Computed values

At the PBEsol on HSE06 geometries level, B on Al's site next to S on N's site in wurtzite AlN (P63mc) (charge 0, spin 1/2, about Cs symmetry, nucleus: Al with 4 N at 1.90 to 1.93 Å, 3.12 Å from the atom with the most spin, mean of 2 alike) (remark: this charge is never the stable one; the isotropic part lacks core polarization) shows an isotropic ²⁷Al hyperfine coupling a of 30.1 MHz and an axial ²⁷Al hyperfine coupling b (A∥ = a + 2b) of 1.66 MHz.